Computed values

formula  method  remark  result
gas-phase reaction Si(OtBu)4 + NH3 → Si(NH2)(OtBu)3 + tBuOH  ωB97M(2)//PBE0-D3(BJ)  not checked against measurements  enthalpy of reaction at 298 K 58.6 kJ/mol
gas-phase reaction Se(NEtMe)2 + NH3 → Se(NH2)(NEtMe) + HNEtMe  r²SCAN-D4//PBE0-D3(BJ)  not checked against measurements  enthalpy of reaction at 298 K 13.7 kJ/mol
gas-phase reaction Hf(NMe2)3(OiPr) → HfH(NMe2)3 + Me2CO  ωB97M-V//PBE0-D3(BJ)  not checked against measurements  enthalpy of reaction at 298 K 214.2 kJ/mol; reaction free energy at 298 K and 1 bar 165 kJ/mol; reaction free energy at 500 K and 1 bar 129 kJ/mol; reaction free energy at 700 K and 1 bar 92 kJ/mol
gas-phase reaction Ti(NEt2)(OMe)3 → Ti(NHEt)(OMe)3 + C2H4  ωB97M-V//PBE0-D3(BJ)  not checked against measurements  enthalpy of reaction at 298 K 79.8 kJ/mol; reaction free energy at 298 K and 1 bar 29 kJ/mol; reaction free energy at 500 K and 1 bar -7 kJ/mol; reaction free energy at 700 K and 1 bar -42 kJ/mol
the gas-phase reaction SiH3(tBu) → SiH4 + Me2C=CH2  PBE0-D3(BJ)  not checked against measurements  enthalpy of reaction at 298 K 107.8 kJ/mol; ΔrS(298 K, 1 bar) 153 J/(mol K)
gas-phase reaction NbHF4 → NbF3 + HF  ωB97M-V//PBE0-D3(BJ)  not checked against measurements; a ground state's spin is unsure  enthalpy of reaction at 298 K 218.4 kJ/mol; reaction free energy at 298 K and 1 bar 169 kJ/mol; reaction free energy at 500 K and 1 bar 137 kJ/mol; reaction free energy at 700 K and 1 bar 105 kJ/mol
the gas-phase reaction Al(CH3CH(CH3)O)I2 → Al(CH3CH(CH3)O)I + I  PBE0-D3(BJ)  not checked against measurements  enthalpy of reaction at 298 K 324.7 kJ/mol; entropy change of the reaction at 298 K and 1 bar 137 J/(mol K)
the gas-phase reaction ZnHCl → Zn + HCl  CCSD(T)//PBE0-D3(BJ)  not checked against measurements  enthalpy of reaction at 298 K 117.4 kJ/mol